Computed values

## trigonal ScGaS3 [P3m1], 2D form, 2 layers thick
PBE+D3(BJ) results
cleavage energy: 0.56 J/m2

## Cs2SnBrClI4 [I4mm], neutral Sn interstitial, 36-atom cell, from the pure elements
GGA-PBEsol results
remark: doubtful
formation energy: -0.09 eV

## monoclinic SnGeO4(001) slab [P21/c], 7.4-Å-thick slab
HSE results
calculated smallest direct gap: 2.261 eV

## rhombohedral Ta2Mo2O11 [R-3m], 2D form, 2 layers thick
PBE+D3(BJ) results
mean distance to the nearest neighbour: 1.814 Å
height between the outermost atoms: 17.66 Å
mean spacing of the layers: 8.460 Å

## trigonal Ge2Si(11-20) slab [P3m1], 5.9 Å slab, dangling bonds saturated with H
GGA-PBE results
remark: doubtful: it includes the strain energy of another functional's geometry
surface energy relative to the bulk and H2 molecules: 0.250 J/m²

## monoclinic SbAsO4 [P21/m], 2D form, 1-layer
HSE06@PBE results
ionization potential: 7.53 eV

## In3Ga3S2Se4 [Cm]
PBE+D3(BJ) results
volume: 25.7 Å³/atom

## In2NP [R3m]
GGA-PBEsol results
density of states within about 0.4 eV of the Fermi level: 0.109 states/eV per atom